{"formula": "amorphous InGaZnO4", "case": "Ga atom (bonded to 4 O; 3.59 Å from the defect) at an O vacancy (charge 0; the missing O was bonded to 3 In and 1 Zn; nearest metals Zn at 1.6 Å, In at 1.6 Å, In at 2.3 Å, In at 2.5 Å and Ga at 3.6 Å)", "xc": "DFT-r2SCAN", "remark": "not checked against measurements; a learned potential made the glass; with the core hole its sign may differ", "initial-state Ga 1s binding-energy shift (relative to its element's mean in the defect-free film) [eV]": -0.05, "initial-state Ga 1s binding-energy shift (relative to the same atom without the defect) [eV]": 0.05}
{"formula": "amorphous InGaZnO_x (In/Ga/Zn molar ratio 2/1/2)", "case": "O atom (neighbours Zn at 2.01 Å (which has 4 O), Zn at 2.03 Å (4 O), In at 2.14 Å (5 O), In at 2.31 Å (4 O); 2.43 Å from the defect) at an O vacancy (charge 0; the missing O was bonded to 3 In and 1 Ga; nearest metals Ga at 1.6 Å, In at 1.9 Å, In at 2.4 Å, In at 2.4 Å and Ga at 3.5 Å)", "xc": "HSE06 on r2SCAN geometries", "remark": "such values missed their lab check; a learned potential made the glass", "quadrupole coupling C_Q of ¹⁷O [MHz]": -3.30, "field-gradient asymmetry η": 0.27}
{"formula": "alpha-alumina", "case": "Ge_{Al}-Cl_{O} pair, charge 0, atom: Al with 5 O at 1.79 to 2.01 Å and 1 Cl at 2.13 Å, 2.1 Å from the defect", "xc": "r2SCAN ΔSCF", "remark": "such values missed their lab check, which had only other elements", "core-level Al 2p binding-energy shift (relative to the perfect crystal) [eV]": 0.01, "initial-state part of the Al 2p shift (relative to the perfect crystal) [eV]": 0.16, "final-state (screening) part of the Al 2p shift (relative to the perfect crystal) [eV]": -0.15}
{"formula": "gaseous Ca(NH2)2", "xc": "PBE0-D3(BJ)", "dipole moment [D]": 3.89, "HOMO energy [eV]": -5.48, "computed HOMO-LUMO gap [eV]": 4.13, "zero-point energy [kJ/mol]": 121.2, "standard entropy at 298 K [J/(mol K)]": 319, "harmonic wavenumber of the strongest infrared band [cm-1]": 550}
{"formula": "amorphous TiO2 with 4.1 OH/nm²", "case": "reaction MoCl5 → MoCl4* + Cl* at a full inhibitor layer of butylphosphonic acid (bound by BuPO3H2 + OH* → PC4H10O3* + H2O; 3.4 per nm²), cell footprint 1.46 nm²", "xc": "rev-vdW-DF2//r2SCAN+rVV10", "remark": "not checked against measurements; a product has no bond to the surface, and might desorb; a surface atom is drawn up, over an unknown barrier; one patch of a glass that a learned potential made", "reaction energy (from the separated reactants to the adsorbed products) [eV]": -0.82}
{"formula": "dried amorphous SiO2 surface with strained, exposed Si and a free OH density of 1.4 nm⁻²", "case": "surface O atom (bonded to 2 Si, and to Al of the adsorbate; 0.8 Å below the adsorbate-free surface's top heavy atom) beside reacted AlCl3 (split into AlCl2 (on O) and Cl (on Si)), adsorbed at an areal density of 0.69/nm²", "xc": "r2SCAN ΔSCF on r2SCAN+rVV10 geometries", "remark": "its lab check passed, but had no case like this; one small patch, and a learned potential made the glass; the surface is metastable, as it has a lower form; other products may be lower", "core-level O 1s binding energy (from the vacuum level of the adsorbate-free surface, calibrated to one measured line) [eV]": 539.21, "core-level O 1s binding-energy shift (relative to the substrate's own line) [eV]": 1.04, "initial-state part of the O 1s shift (relative to the substrate's own line) [eV]": 1.41, "final-state (screening) part of the O 1s shift (relative to the substrate's own line) [eV]": -0.37}
{"formula": "Mo(110), with half a layer of O in threefold hollows (2×1)", "case": "C atom (bonded to 4 C) of intact adsorbed tBuCOOH, coverage 0.89 per nm²", "xc": "PBEsol ΔSCF on r2SCAN+rVV10 geometries", "remark": "not checked against measurements; the hole is probably overscreened in this small cell", "core-level C 1s binding-energy shift (relative to C bonded to 4 C in gaseous tBuCOOH, after adding the adsorbate-free surface's work function) [eV]": -0.36}
{"formula": "F-transfer step from adsorbed WO2F2 to the W(110) surface, WO2F2* → WO2F* + F*", "xc": "harmonic transition-state theory on r2SCAN+rVV10//rev-vdW-DF2", "remark": "the same calculation in rev-vdW-DF2 missed its lab check on barriers", "log10 of the forward rate constant in s⁻¹ (200 °C)": 3.8, "log10 of the forward rate constant in s⁻¹ (300 °C)": 5.4, "log10 of the forward rate constant in s⁻¹ (400 °C)": 6.5, "log10 of the backward rate constant in s⁻¹ (300 °C, per site at unit coverages)": 4.2, "log10 of the reaction probability per collision from the gas (300 °C)": 0.0}
{"formula": "NiAl (nickel monoaluminide)", "sg": "Pm-3m, no. 221", "case": "free-standing 0.47 nm diameter [110] nanowire, wire stoichiometry Al3Ni3, 6 atoms in the 1D unit cell, temperature 300 K, axial current flow", "xc": "DFT-r2SCAN", "remark": "not checked against measurements; magnetic here, unlike the bulk, perhaps spuriously; functionals differ widely on its moments; its moments gain little, and may vanish with more k-points", "ballistic conductance (Fermi level shifted by -0.2 eV) [G₀]": 3.07, "ballistic conductance (Fermi level shifted by -0.1 eV) [G₀]": 3.34, "ballistic conductance (Fermi level shifted by +0.1 eV) [G₀]": 3.22, "ballistic conductance (Fermi level shifted by +0.2 eV) [G₀]": 3.77}
{"formula": "Sc-substituted wurtzite GaN (33.3% cation-site substitution)", "case": "cell relaxed to zero stress, single Ga32Sc16N48 SQS, lowest-energy polarization inversion path found with no imposed uniformity, 48 f.u.", "xc": "DFT (LDA)", "remark": "not checked against measurements", "switching barrier [meV per formula unit]": 87.1}
{"formula": "cerium-doped Hf0.5Zr0.5O2 in the polar Pca2_1 phase, Ce on 6.25% of cation sites", "case": "zero stress, one Hf15Zr15Ce2O64 special quasirandom structure (SQS)", "xc": "DFT-r2SCAN", "remark": "not checked against measurements", "mean optical permittivity": 5.01}
{"formula": "amorphous InGaZnO_x (In/Ga/Zn molar ratio 5/1/6)", "case": "O atom (bonded to 2 In, 1 Ga and 1 Zn; 2.89 Å from the defect) at an O vacancy holding two H (charge +2; as one H on metal and a hydroxyl; the missing O was bonded to 1 In, 1 Ga and 1 Zn; nearest metals Zn at 1.7 Å, Ga at 2.0 Å, In at 2.8 Å, Zn at 3.3 Å and Zn at 3.3 Å)", "xc": "DFT-r2SCAN", "remark": "not checked against measurements; a learned potential made the glass; without the cell's charged background, about 0.2 eV higher per unit of positive charge; with the core hole its sign may differ", "initial-state O 1s binding-energy shift (relative to its element's mean in the defect-free film) [eV]": 0.22, "initial-state O 1s binding-energy shift (relative to the same atom without the defect) [eV]": 0.10}